Computed values

Calculations on thiospinel NiCo2S4 with r2SCAN meta-GGA yield a superconducting temperature at other mu star (0.10) of 0.36 K and a superconducting temperature at other mu star (0.16) of 0.00 K.

With r2SCAN meta-GGA, we obtain for Zr3C (R-3m) a superconducting temperature at other mu star (0.10) of 4.4 K and a superconducting temperature at other mu star (0.16) of 2.3 K.

With r2SCAN meta-GGA, we obtain for Sc3Ni2Ga (P4/mmm) a superconducting temperature at other mu star (0.10) of 0.70 K and a superconducting temperature at other mu star (0.16) of 0.13 K.

Calculations on ScGa2 (Imma) with r2SCAN meta-GGA yield a superconducting temperature at other mu star (0.10) of 0.95 K and a superconducting temperature at other mu star (0.16) of 0.15 K.

With r2SCAN meta-GGA, we obtain for Zr3Rh2PdZn3 (P-62m) a superconducting temperature at other mu star (0.10) of 4.6 K and a superconducting temperature at other mu star (0.16) of 2.4 K.

Calculations on L12 Ni3Sn (Pm-3m) with r2SCAN meta-GGA yield a superconducting temperature at other mu star (0.10) of 0.00 K and a superconducting temperature at other mu star (0.16) of 0.00 K.

Calculations on La2IrPt3Al4 (P-4m2) with PBEsol+SOC yield a superconducting temperature at other mu star (0.10) of 1.9 K and a superconducting temperature at other mu star (0.16) of 0.68 K.

With r2SCAN meta-GGA, we obtain for Ti2GeSi (P21/m) a superconducting temperature at other mu star (0.10) of 0.00 K and a superconducting temperature at other mu star (0.16) of 0.00 K.

With r2SCAN meta-GGA, we obtain for Sc2TiN3 (I4/mmm) a superconducting temperature at other mu star (0.10) of 2.6 K and a superconducting temperature at other mu star (0.16) of 0.53 K.

With r2SCAN meta-GGA, we obtain for C15 LaNi2 a superconducting temperature at other mu star (0.10) of 0.17 K and a superconducting temperature at other mu star (0.16) of 0.00 K.

Calculations on AlB2-type YB2 (P6/mmm) with r2SCAN meta-GGA yield a superconducting temperature at other mu star (0.10) of 2.0 K and a superconducting temperature at other mu star (0.16) of 0.31 K.

With r2SCAN meta-GGA, we obtain for SrIrGe3 (I4mm) a superconducting temperature at other mu star (0.10) of 0.85 K and a superconducting temperature at other mu star (0.16) of 0.15 K.